{"compound": "ScBN2", "space_group": "P-6m2", "system": "on the lattice of AlBN2", "method": "rev-vdW-DF2", "density of states within about 0.2 eV of the Fermi level [states/eV per atom]": 0.410, "mean Fermi velocity [10⁵ m/s]": 2.565}
{"compound": "RuBiO3", "space_group": "R3c", "system": "ε_biax = +1% in the (0001) plane", "method": "PBE", "density of states within about 0.2 eV of the Fermi level [states/eV per atom]": 0.692, "energy relative to the unstrained cell [meV/atom]": 2.291, "mean in-plane stress, positive in tension [GPa]": 3.159}
{"compound": "FeTiLa2O6", "space_group": "P4/mmm", "method": "PBE", "density of states within about 0.2 eV of the Fermi level [states/eV per atom]": 0.306, "spin polarisation near the Fermi level [%]": -41.55, "largest spin moment on one atom [μB]": 2.817}
{"compound": "AlFeCrSb", "space_group": "P21", "system": "uniaxial strain ∥ [001]: -1%", "method": "PBE", "remark": "doubtful: the average over energy may be far from the value at the Fermi level itself, and can even change the other way", "density of states within about 0.2 eV of the Fermi level [states/eV per atom]": 0.567, "spin polarisation near the Fermi level [%]": -32.22}
{"compound": "ordered W0.5Mo0.5", "space_group": "P2/m", "system": "ε_biax = +1% in the (001) plane", "method": "PBEsol", "density of states within about 0.2 eV of the Fermi level [states/eV per atom]": 0.530, "energy relative to the unstrained cell [meV/atom]": 4.941, "mean in-plane stress, positive in tension [GPa]": 5.053}
{"compound": "NbO2", "space_group": "I41/amd", "system": "ε_biax = -0.5% in the (110) plane", "method": "LDA", "density of states within about 0.2 eV of the Fermi level [states/eV per atom]": 0.233, "energy relative to the unstrained cell [meV/atom]": 0.481, "mean in-plane stress, positive in tension [GPa]": -1.400}
{"compound": "NiCoSi4", "space_group": "P4/mmm", "system": "ε_biax = -1.5% in the (001) plane", "method": "PBEsol", "density of states within about 0.2 eV of the Fermi level [states/eV per atom]": 0.186, "energy relative to the unstrained cell [meV/atom]": 3.988, "mean in-plane stress, positive in tension [GPa]": -3.416}
{"compound": "PbHg2SnO5", "space_group": "P3m1", "method": "PBE+D3(BJ)", "density of states within about 0.2 eV of the Fermi level [states/eV per atom]": 0.188}
{"compound": "Cd2SnSe2Te", "space_group": "I4/mmm", "method": "r2SCAN", "density of states within about 0.2 eV of the Fermi level [states/eV per atom]": 0.181}
{"compound": "AlLiPBr", "space_group": "R3m", "method": "r²SCAN+rVV10", "density of states within about 0.2 eV of the Fermi level [states/eV per atom]": 0.218, "mean Fermi velocity [10⁵ m/s]": 2.396}
{"compound": "WTaSe4", "space_group": "P-6m2", "system": "uniaxial strain ∥ [11-20]: -1%", "method": "optB88-vdW", "density of states within about 0.2 eV of the Fermi level [states/eV per atom]": 0.434}
{"compound": "In2O", "space_group": "Pn-3m", "method": "PBEsol", "density of states within about 0.2 eV of the Fermi level [states/eV per atom]": 0.505, "elastic constant C11 [GPa]": 78.18, "elastic constant C12 [GPa]": 48.57, "elastic constant C44 [GPa]": -7.67}
{"compound": "NiCoSi", "space_group": "F-43m", "method": "PBE", "remark": "doubtful", "density of states within about 0.2 eV of the Fermi level [states/eV per atom]": 0.976}
{"compound": "ReWS4", "system": "2D sheet", "method": "PW91", "density of states within about 0.2 eV of the Fermi level [states/eV per atom]": 0.542}
{"compound": "NbCrCN", "space_group": "R3m", "method": "r2SCAN", "density of states within about 0.2 eV of the Fermi level [states/eV per atom]": 0.176, "mean Fermi velocity [10⁵ m/s]": 5.532, "spin polarisation near the Fermi level [%]": -95.53, "largest spin moment on one atom [μB]": 2.438}
{"compound": "hcp Zn", "space_group": "P63/mmc", "method": "LDA", "density of states within about 0.2 eV of the Fermi level [states/eV per atom]": 0.180}